According to r2SCAN, Hf8MoPt2 (space group C2/m) has a formation energy of -0.41 eV per atom. According to r2SCAN, In$_2$GaF$_5$ (indium gallium fluoride) (space group P4/mmm) has a formation energy of -2.31 eV per atom.